Computed values

crystal	space group	system	functional	remark	result
Ba2ZnAu	P3m1, No. 156	-	HSE06	doubtful: it includes the strain energy of another functional's geometry	formation energy -0.30 eV atom⁻¹
LiCa2NTe	P4/mmm	-	HLE16	-	hole conductivity effective mass (directional harmonic mean) 0.541 mₑ
SrPd2In	P63/mmc, No. 194	-0.5% uniaxial strain along [11-20]	PET-OMat-S (machine-learned potential)	-	strain energy per atom 0.131 meV/atom; σ (uniaxial, tension positive) -0.357 GPa
Cd2SnPbPSb3	P1, No. 1	-	r2SCAN	-	cell volume per atom 33.2 Å³ per atom